Task: estimate the DFT (r2SCAN) result for Al2Cu4MgTi (P4/mmm, #123).
Answer: shear modulus 60.7 GPa, Young's modulus 156 GPa, Poisson ratio 0.29, density 5.80 g/cm³, hydrostatic bulk modulus 123 GPa and universal anisotropy index 1.8

Task: estimate the r²SCAN+rVV10 result for AgLaSr2Te4 (P2/m, #10).
Answer: shear modulus 19.1 GPa, Young's modulus 49.7 GPa, Poisson ratio 0.30, density 5.64 g/cm³, hydrostatic bulk modulus 42.2 GPa and universal anisotropy index 0.66

Task: estimate the r²SCAN+rVV10 result for tungsten oxytetrafluoride (I4, #79).
Answer: shear modulus 18.0 GPa, Young's modulus 43.3 GPa, Poisson ratio 0.20, density 5.80 g/cm³, hydrostatic bulk modulus 19.9 GPa and universal anisotropy index 2.7
When WOF4 (phase not stated) is measured, the density is 5.07 g/cm³.

Q: What does DFT (r2SCAN) give for MgZr4N5 (I4/m)?
A: The shear modulus is 168 GPa, the Young's modulus is 409 GPa, the Poisson ratio is 0.22, the density is 6.49 g/cm³, the hydrostatic bulk modulus is 243 GPa and the universal anisotropy index is 0.07.

Q: What does DFT (r2SCAN) give for Cu4Ni7Zn (P-1, #2)?
A: The shear modulus is 75.7 GPa, the Young's modulus is 200 GPa, the Poisson ratio is 0.32, the density is 9.24 g/cm³, the hydrostatic bulk modulus is 189 GPa and the universal anisotropy index is 1.5.

Task: estimate the DFT (r2SCAN) result for Pt6TiZn5 (C2/m, #12).
Answer: shear modulus 75.5 GPa, Young's modulus 201 GPa, Poisson ratio 0.33, density 14.9 g/cm³, hydrostatic bulk modulus 201 GPa and universal anisotropy index 0.46

Task: estimate the DFT (r2SCAN) result for La4RuZn (F-43m, #216).
Answer: shear modulus 12.8 GPa, Young's modulus 35.2 GPa, Poisson ratio 0.38, density 6.97 g/cm³, hydrostatic bulk modulus 47.9 GPa and universal anisotropy index 0.06

Q: What does DFT (r2SCAN) give for CsF3Tl (Fm-3m, #225)?
A: The shear modulus is 12.1 GPa, the Young's modulus is 32.7 GPa, the Poisson ratio is 0.35, the density is 5.97 g/cm³, the hydrostatic bulk modulus is 36.2 GPa and the universal anisotropy index is 2.5.